Computed values

Task: estimate the optB88-vdW on rev-vdW-DF2 geometries result for an ordered monolayer of the alcohol C4H10O (R-OH → RO* + ½ H2, R = butyl) on clean Co(0001) single-crystal surface (1-molecule cell, 4.76 molecules/nm²) (remark: not checked against measurements; uncertain by about 0.2 μB).
Answer: change in slab spin moment due to the molecular overlayer (ferromagnetic state) -0.1 μB per molecule